Simulation summary

Q: What does LAK give for neutral V_{Zn} (site 1 of 4) in CdZn₄SeTe₄ [Cm] (30-atom cell, chemical potentials of the pure elements) (remark: doubtful: it includes the strain energy of another functional's geometry)?
A: The ΔEf is 2.42 eV.

Task: estimate the HSE06 hybrid DFT result for neutral Ti_{Ta} in Ti₂TaSn [P4₂/mmc] (32-atom cell, chemical potentials of the pure elements) (remark: doubtful: it includes the strain energy of another functional's geometry).
Answer: ΔEf -0.44 eV

Q: What does r2SCAN meta-GGA give for neutral V_{Ca} in CaAuAs [P6₃mc] (24-atom cell, chemical potentials of the pure elements) (remark: doubtful: it includes the strain energy of another functional's geometry)?
A: The ΔEf is 3.53 eV.

Task: estimate the r2SCAN meta-GGA result for a neutral La vacancy (12-fold site) in La3Pt4Ge4 [Immm] (33-atom cell, from the pure elements).
Answer: ΔEf 4.76 eV

Q: What does WC give for neutral La_{Sr} (site 1 of 2) in Sr₂LaInTe₄ [P2/m] (32-atom cell, chemical potentials of the pure elements) (remark: doubtful: it includes the strain energy of another functional's geometry)?
A: The ΔEf is 0.33 eV.

Task: estimate the GGA-PBEsol result for neutral V_{Al} (next to 1 P and 3 Sb) in GaAlPSb [P3m1] (48-atom cell, chemical potentials of the pure elements) (remark: doubtful).
Answer: ΔEf 1.75 eV

Task: estimate the GGA-PBEsol result for neutral V_{S} (site 2 of 3) in zirconium(IV) sulfide [C2/m] (36-atom host supercell, S-rich regime) (remark: doubtful: it relaxed to a cell whose proportions differ from the given one's by over 8%).
Answer: ΔEf 2.94 eV

Q: What does SevenNet-l3i5 (machine-learned potential) give for neutral Bi_{Sr} in Sr₂Bi₂O₂Te₃ [C2/m] (27-atom cell, chemical potentials of the pure elements)?
A: The ΔEf is 3.93 eV.

Task: estimate the r2SCAN+rVV10 result for neutral Liᵢ in ZrTi₂Sn₂S₁₀ [P3m1] (45-atom cell, chemical potentials of the pure elements).
Answer: ΔEf -1.90 eV

Q: What does DFT-LDA give for neutral In_{Al} (site 4 of 4) in In₂Al₄PSb₅ [P1] (24-atom cell, chemical potentials of the pure elements) (remark: doubtful: it includes the strain energy of another functional's geometry)?
A: The ΔEf is 0.22 eV.

Task: estimate the MS0 result for neutral Ptᵢ in Y₃Pt₁₂Ga [P4/mmm] (32-atom cell, chemical potentials of the pure elements) (remark: doubtful: it includes the strain energy of another functional's geometry).
Answer: ΔEf 2.11 eV

Task: estimate the HSE06 hybrid DFT result for neutral V_{C} (next to 4 Hf and 2 Zr) in HfZr₄C₅ [I4/mmm] (50-atom cell, chemical potentials of the pure elements) (remark: doubtful: it includes the strain energy of another functional's geometry).
Answer: ΔEf 0.96 eV